DFT results

| crystal | symmetry | theory | remark | mixing enthalpy with respect to I4mm WGeSi and I4mm MoGeSi [meV per atom] |
|---|---|---|---|---|
| MoW3Ge4Si4 | I4mm | AM05 | doubtful: it includes the strain energy of another functional's geometry | -1.175 |